## fluorinated α-Al2O3(0001), with 10.2 F per nm², top Al atom (originally bonded to 3 F and 3 O) carrying 2 I (the surface has 2 F fewer), in a rebuilt form of the surface, 1.37 nm² cell
r²SCAN+rVV10 results
remark: a state may be metastable; the starting site has a lower form; the surface has many rebuilt forms, and lower ones may exist
Bader charge of the Al atom: 2.52 e
sum of the Bader charges of the ligands: -1.43 e
Δz of the Al atom (positive outward): -0.05 angstrom
shortest bond length between the Al atom and the surface: 1.74 angstrom
residual coordination number of the Al atom to the surface: 4

## NH3 attack on SiF3-F with Si–F cleavage in water, associative pathway, 3 additional explicit waters, etchant concentration 1 mol/L
ωB97M-V/C-PCM//B3LYP-D4 results
remark: this method missed its lab check; the change with temperature is unreliable
log10(k_Eyring/s⁻¹) per bond at 80 °C with 1 mol/L etchant: 0.7

## Ir(111) with an adatom, reaction Ir* + Hacac(g) → Ir(acac)(g) + 0.5 H2(g) at the added Ir atom (originally bonded to 3 Ir), 1.59 nm² cell
r²SCAN+rVV10 results
remark: not checked against measurements
overall reaction energy, normalised to the number of atoms removed: 3.66 eV

## hydroxylated monoclinic HfO2(-111), with 2.3 terminal OH and 2.3 bridging OH per nm², N atom (in C6H17HfN2; bonded to 2 C and Hf) of the adsorbed product of the step O-Hf(NEtMe)3* → O-HfH(NEtMe)2* + MeN=CHMe (earlier: Hf(NEtMe)4 binds at O-H and loses NEtMe as HNEtMe), coverage 0.76 per nm²
PBEsol ΔSCF on r²SCAN+rVV10 geometries results
remark: its lab check passed, but had no case like this; the product may have lower forms
N 1s XPS peak position on a binding-energy scale zeroed at the adsorbate-free surface's vacuum level and calibrated with one measured line: 402.69 eV

## amorphous oxide with a metal composition of In:Ga:Zn = 1:1:2, In atom (bonded to 5 O at 2.04 to 2.23 Å), pristine structure from quench run 6
r²SCAN with semicore states results
remark: such values missed their lab check, which had only other elements; a learned potential made the glass
¹¹⁵In nuclear quadrupole coupling constant (C_Q): -241 MHz

## amorphous oxide with a metal composition of In:Ga:Zn = 3:1:1, O atom (bonded to 3 In; to 4 In without the defect; 3.31 Å from the defect) at an O vacancy (charge +2; the missing O was bonded to 3 In and 1 Ga; nearest metals Ga at 2.1 Å, In at 2.5 Å, In at 2.5 Å, In at 2.7 Å and In at 3.3 Å)
r²SCAN results
remark: not checked against measurements; a learned potential made the glass; without the cell's charged background, about 0.2 eV higher per unit of positive charge; with the core hole its sign may differ
initial-state O 1s binding energy relative to the average for oxygen in the defect-free film: -0.09 eV
O 1s BE shift (initial state only, same atom, defective minus pristine): -0.07 eV

## amorphous In-Zn mixed oxide with a molar In-to-Zn ratio of 1:3, O atom (bonded to 1 In and 3 Zn; 3.45 Å from the defect) at interstitial H (charge +1; as a hydroxyl; nearest metals Zn at 2.5 Å, Zn at 2.5 Å, Zn at 2.6 Å, Zn at 2.6 Å and Zn at 2.6 Å)
r²SCAN results
remark: such values missed their lab check; a learned potential made the glass; includes a lasting rearrangement of the glass
NQCC C_Q for ¹⁷O: 1.78 MHz
EFG asymmetry parameter η: 0.51

## the gas-phase dissociative electron attachment e⁻ + Hf(MeCp)Me → Hf(MeCp) + CH3⁻
B2GP-PLYP-D3(BJ)//ωB97X-D3(BJ) results
remark: not checked against measurements; spin-contaminated
thermodynamic energy threshold E_thr at 0 K: 3.13 eV

## antiparallel bilayer of SnS2 on ZrS2 in AbC CbA stacking, registry given bottom first, anions in caps, strained to a shared lattice constant a
HSE06-D3(BJ) on r²SCAN+rVV10 geometries results
remark: not checked against measurements; sensitive to the layer spacing, which this method didn't relax
E − E(AbC AcB): 111.19 meV per unit cell

## the gas-phase oxidative addition MoCl4 + SiH4 → MoH(SiH3)Cl4
transition-state theory with Eckart tunneling on r²SCAN-D4//ωB97X-D3(BJ) results
remark: the same calculation in ωB97M-V missed its lab check on rates; part of the path wasn't followed, so the barrier may be higher; needs a change of spin, so may be far slower; may be far slower at low pressure; a path in another spin may be far faster
log10 k_HPL (singlet pathway, T = 100 °C, k in cm³/molecule/s): -30.9
log10 k_HPL (singlet pathway, T = 200 °C, k in cm³/molecule/s): -27.2
log10 k_HPL (singlet pathway, T = 300 °C, k in cm³/molecule/s): -24.7
log10 k_HPL (singlet pathway, T = 400 °C, k in cm³/molecule/s): -23.0

## amorphous In-Ga mixed oxide with a molar In-to-Ga ratio of 1:5, O atom (bonded to 1 In and 2 Ga at 1.84 to 2.13 Å), pristine structure from quench run 2
r²SCAN results
remark: such values missed their lab check; a learned potential made the glass
NQCC C_Q for ¹⁷O: 5.41 MHz
EFG asymmetry parameter η: 0.63

## Si4O5N2 on Si(001), Si dangling bond (backed by three Si, a centre of the Pb family) near the interface, 0.9 Å into the Si from interface 1, total charge +1, reaction: among the atoms of Si-H + H in a bond of the channel, a step that breaks Si-H and Si-H and forms Si-Si and H-H
HSE06 results
remark: one path at one site in one model; a more direct path may be much lower; the H2 is bound to the site; this method missed its lab check
ETS − [E(DB⁰) + E(H2, gas) + E(h⁺ at Si VBM)]: 0.39 eV